| formula | space group | system | functional | result |
|---|---|---|---|---|
| Cr6AlGe | Pm-3 | - | r²SCAN | volume 11.7 Å³ per atom |
| Ca4NBiSe | Cmcm | neutral Bi-on-Se antisite, 28-atom cell, from the pure elements | PBEsol | formation energy 2.21 eV |
| orthorhombic perovskite YGaO3 | - | Ge_O center (4-fold site), 1 in every 24 substituted | HSE06 | lattice constant a 6.064 Å; lattice constant b 7.271 Å; lattice constant c 5.502 Å; mean distance from the doped site to its 4 nearest neighbours 2.261 Å; change in volume per atom 9.548 % |
| La6AlTe2 | P-62m | (10-10)-oriented surface, 7.5 Å thick film | HSE06 | calculated band gap 0.00 eV |
| Hf4TiC2N3 | Immm | Cl_C center, 1 in every 6 substituted | r2SCAN+SOC | density of states within about 0.4 eV of the Fermi level 0.327 states/eV per atom |
| In4GaAs4Sb | Imm2 | (100)-oriented surface, 8.6 Å thick film | r2SCAN+D3(BJ) | electron affinity 3.96 eV |
| Cu2Sb2Se5 | - | Vac_Se (q = 0) center (next to 2 Cu) in a sheet, 36-atom supercell | vdW-DF | work function 5.40 eV |
| Zr5Zn2Sn | Fmmm | - | HISS | density of states within about 0.4 eV of the Fermi level 1.043 states/eV per atom |